First-principles data

* A15 W3Si: r2SCAN net spin moment 0.0 μB/atom
* Th2Se3 (space group No. 115): r2SCAN shear modulus 38 GPa, Young's modulus 101 GPa
* SrCa4Si2 (space group No. 139): r2SCAN (remark: the magnetic order is undecided) largest atomic magnetic moment 0.08 μ_B, magnetic polarization J 0.01 T
* ZnInHfN3 (space group No. 9): r2SCAN density ρ 7.85 g/cm3, energy above the convex hull of competing phases 65 meV atom⁻¹, cohesive energy 4.85 eV/atom
* Ga3ZrO6 (space group No. 12): r2SCAN volume 13 A^3/atom
* ZnInSbTe (space group P3m1): r2SCAN K0 39 GPa
* Ti7MnAl24 (space group P4/mmm): r2SCAN shear modulus 97 GPa, Young's modulus 227 GPa
* β′-MoO3: r²SCAN+U shear modulus 41.9 GPa, Young's modulus 90 GPa
* SrGa2Sn3 (space group No. 62): r2SCAN enthalpy of formation -0.4 eV/atom
* Bi4Sn2Te9 (space group No. 164), spin-unpolarized: r²SCAN+rVV10 density ρ 7.24 g/cm3, cohesive energy 2.90 eV/atom, density of states at the Fermi level 0.19 per eV per atom
* Ca4NiO5 (space group No. 166): r²SCAN+U enthalpy of formation -2.8 eV/atom
* CoAl2S4 (space group No. 82): r²SCAN+rVV10 volume 20 A^3/atom